Within PBEsol, the (010) surface of TiNiGe (space group Pnma) (5.6 Å film) is found to have a mean nearest-neighbour (NN) spacing of 2.393 Å, a slab thickness between the outermost nuclei of 4.240 Å and a shortest interatomic contact of 2.311 Å.
Within PBE, the (001) scheelite-type calcium molybdate surface (8.7 Å thick film) is found to have a mean nearest-neighbour (NN) spacing of 1.887 Å, a slab thickness between the outermost nuclei of 7.680 Å and a shortest interatomic contact of 1.761 Å.
Within PBEsol, the (100) Cu3Mn2 surface (space group #12) (3.7 Å thick film) is found to have a mean nearest-neighbour (NN) spacing of 2.476 Å, a slab thickness between the outermost nuclei of 2.175 Å and a shortest interatomic contact of 2.455 Å.
the (110) divanadium nitride surface (space group #141) (7.0 Å thick film) was studied in PBEsol, where its mean nearest-neighbour (NN) spacing equals 1.900 Å, its slab thickness between the outermost nuclei equals 5.709 Å and its shortest interatomic contact equals 1.817 Å.